First-principles data

We ran DFT (r2SCAN) on Ru_C in 4H-SiC (4H, C(k) site, neutral charge state) and found that its distance from Ru to Si (the 4 nearest Si) is 2.16 Å and its stretching force constant between Ru and Si (the 4 nearest Si) is 20.1 eV/Å².
We ran hybrid DFT (HSE06) on Ru_Si in diamond cubic Si (charge-neutral) (remark: from a small supercell, whose images affect the defect strongly) and found that its distance from Ru to Si (the 4 nearest Si) is 2.32 Å and its stretching force constant between Ru and Si (the 4 nearest Si) is 10.1 eV/Å².